Simulation summary

formula  symmetry  system  lab value  theory  remark  result
ordered Mg₀.₅Zn₀.₅S₀.₅Se₀.₅  P3m1  -  -  SCAN  doubtful: it includes the strain energy of another functional's geometry  ΔEf -1.21 eV/atom
ordered Hf₀.₅Ti₀.₅Se₂  Pc  (010) surface, 19.4 Å film  -  HSEsol  -  computed smallest valence-to-conduction band gap at the same k-point 1.112 eV
SnSiGe  Cm  -  -  PET-OMAD-S (machine-learned potential)  -  V/N 25.2 Å^3/atom
CdI2-type SnSe₂  -  Se_Sn[0], 27-atom cell, Sn-rich  -  SevenNet-0+D3(BJ) (machine-learned potential)  -  formation energy 2.44 eV
FeCo₂Pd  P4mm  (110) surface, 5.6 Å film  -  GGA-PBE  -  WF 4.67 eV
SrNbO₃  R3̄m  -  -  LDA  -  computed band gap 0.00 eV
SnWS₂TeSe  P3m1  Te_Sn[0], 24-atom cell, from the pure elements  -  PET-OMAD-S (machine-learned potential)  doubtful: it includes the strain energy of another functional's geometry  formation energy 1.27 eV
h-MgO  -  (0001) surface, 6.3 Å film  MgO (Fm-3m): ionisation energy = 9.1 eV (UPS)  r²SCAN  -  valence band maximum below the vacuum level 5.83 eV
Hf₂CuAl₃  Cm  (010) surface, 8.6 Å film  -  GGA-PBEsol  -  D(E) averaged from about 0.2 eV below to about 0.2 eV above EF 0.538 states/eV per atom
CoPt  R3̄m  (112̄0) surface, 8.0 Å film  -  GGA-PBEsol  -  WF 4.79 eV
ThSe₃  P2₁/m  -  -  HSEsol  -  computed band gap 2.07 eV
tetrataenite (NiFe)  -  (110) surface, 8.7 Å film  -  EAM (force field)  -  γ_surf 1.90 J/m²
BN  -  O_N in a sheet, 1 in 16  -  GGA-PBEsol  -  net spin magnetisation per cell 1 μ_B; highest spin moment of any atom 0.073 μ_B
ordered Sn₀.₅Si₀.₅O₂  Cmmm  V_Sn[0], 24-atom cell, from the pure elements  -  MACE-MPA-0+D3(BJ) (machine-learned potential)  -  formation energy 8.99 eV
TaW2  P-3m1  (10-10) surface, 7.9 Å film  -  GGA-PBEsol  -  computed band gap 0.00 eV
bronze-phase TiO₂  -  V_O[0] (site 2 of 4), 36-atom cell, O-rich  -  MACE-MPA-0+D3(BJ) (machine-learned potential)  -  formation energy 5.03 eV
Pt₂AuAg  C2/m  (010) surface, 7.0 Å film  -  LDA  -  D(E) averaged from about 0.2 eV below to about 0.2 eV above EF 0.754 states/eV per atom
ordered MoS₀.₅Se₀.₇₅Te₀.₇₅  P3m1  V_S[0] (site 2 of 2), 36-atom cell, from the pure elements  -  r2SCAN+rVV10  -  formation energy 3.66 eV
HfTa4C5  C2/m  neutral C vacancy (next to 6 Ta), 30-atom cell  -  GGA-PBE  -  D(E) averaged from about 0.4 eV below to about 0.4 eV above EF 0.295 states/eV per atom
ZrWAl₆  C2/m  Sn_Al (next to 8 Al, 2 W and 2 Zr), under +1% of biaxial strain in the (001) plane ({101} on the underlying tetragonal axes), 8.33% Sn  -  LDA  -  D(E) averaged from about 0.4 eV below to about 0.4 eV above EF 0.283 states/eV per atom
Au2As3  C2/m  -  -  GGA-PBEsol  -  V/N 21.8 Å^3/atom
CaMg₂Sb₂  P3̄m1  (101̄1) surface, 10.6 Å film  -  GGA-PBEsol  -  valence band maximum below the vacuum level 4.91 eV
Cu2NF  P-4m2  neutral F vacancy, 32-atom cell  -  GGA-PBE  -  average outward displacement of the defect's nearest neighbors -0.061 Å; greatest distance moved by any host atom 0.213 Å
GeSc2SeTe3  Imm2  (010) surface, 8.7 Å film  -  GGA-PBE  doubtful: it includes the strain energy of another functional's geometry  γ_surf 0.27 J/m²
ZrO₂  P4₂/nmc  (100) surface, 9.0 Å film  ZrO2 (phase not stated): electron affinity = 2.5 eV  HSE06@PBE  -  EA 1.44 eV
Na2LiN3O6  Imm2  -  -  r²SCAN  doubtful: it includes the strain energy of another functional's geometry  ΔEf -0.91 eV/atom
Co₂PdNi  R3̄m  -  -  EAM (force field)  -  bulk modulus B 164 GPa
tetragonal ZrOS  -  (100) surface, 3.6 Å film  -  PBEsol0  -  EA 3.74 eV
zinc blende Sn₀.₅Ge₀.₅  -  -  -  PBE+D3  -  D(E) averaged from about 0.4 eV below to about 0.4 eV above EF 0.077 states/eV per atom
ordered HgS₀.₂Se₀.₈  R3m  -  -  GGA-PBEsol  -  V/N 28.3 Å^3/atom
In  Im3̄m  (110) surface, 7.9 Å film  In (I4/mmm): mean surface energy = 0.674 J/m² (high temperature, near melting point)  GGA-PBEsol  -  γ_surf 0.39 J/m²
In₆P₂SbAs₃  Pm  -  -  SevenNet-l3i5 (machine-learned potential)  -  polycrystalline longitudinal sound velocity 3.895 km s⁻¹; polycrystalline shear wave velocity 2.117 km s⁻¹; Debye characteristic temperature from elastic data 227.3 K